We ran DFT-r2SCAN on Ba3Tb8CdPd4O20 (P4/n) and found that its ρ is 8.42 g cm⁻³.
When ordered Hf0.5Zr0.5Ge (Pmn2_1) is calculated with DFT-r2SCAN, the ρ is 9.34 g cm⁻³, the decomposition energy (negative if stable) is 0 meV/atom, the E_coh per atom is 5.75 eV atom⁻¹ and the total density of states (TDOS) at EF is 0.16 per eV per atom.
We ran DFT-r2SCAN on EuRu2Ga2B (P4/mmm) and found that its ρ is 8.63 g cm⁻³, its decomposition energy (negative if stable) is -108 meV/atom, its E_coh per atom is 5.03 eV atom⁻¹ and its total density of states (TDOS) at EF is 0.49 per eV per atom.
When ErFe4Ge2 (Pnnm) is calculated with DFT-r2SCAN, the ρ is 8.57 g cm⁻³, the decomposition energy (negative if stable) is 34 meV/atom and the total density of states (TDOS) at EF is 0.45 per eV per atom.
When CdSO4 (P6_222) is calculated with DFT-r2SCAN, the ρ is 4.10 g cm⁻³ and the E_coh per atom is 4.07 eV atom⁻¹. Measurements on CdSO4 (Pmn21) find a density of 4.7 g/cm³ (288 K).
When SrCa2Pt (Pnma) is calculated with DFT-r2SCAN, the ρ is 4.65 g cm⁻³, the decomposition energy (negative if stable) is 47 meV/atom, the E_coh per atom is 3.50 eV atom⁻¹ and the total density of states (TDOS) at EF is 0.49 per eV per atom.
We ran DFT-PBE on K2SiH3Br (R3m) and found that its ρ is 1.84 g cm⁻³, its decomposition energy (negative if stable) is 16 meV/atom and its E_coh per atom is 2.66 eV atom⁻¹.
When TcRh (P-6m2) is calculated with r2SCAN+rVV10, the ρ is 12.14 g cm⁻³, the decomposition energy (negative if stable) is 2 meV/atom, the E_coh per atom is 6.37 eV atom⁻¹ and the total density of states (TDOS) at EF is 0.85 per eV per atom.
We ran DFT-r2SCAN on Hf2PdAg2 (I4/mmm) and found that its ρ is 12.30 g cm⁻³, its decomposition energy (negative if stable) is 139 meV/atom, its E_coh per atom is 4.71 eV atom⁻¹ and its total density of states (TDOS) at EF is 0.70 per eV per atom.
When CuZnAs (F-43m) is calculated with DFT-PBE, the ρ is 6.55 g cm⁻³, the decomposition energy (negative if stable) is 124 meV/atom, the E_coh per atom is 2.53 eV atom⁻¹ and the total density of states (TDOS) at EF is 0.13 per eV per atom.
We ran DFT-r2SCAN on LaYO2Br2 (P4mm) and found that its ρ is 5.28 g cm⁻³, its decomposition energy (negative if stable) is 26 meV/atom and its E_coh per atom is 5.97 eV atom⁻¹.
When LaMgNi4 (F-43m) is calculated with DFT-PBE, the ρ is 7.25 g cm⁻³, the decomposition energy (negative if stable) is -23 meV/atom, the E_coh per atom is 4.43 eV atom⁻¹ and the total density of states (TDOS) at EF is 1.05 per eV per atom.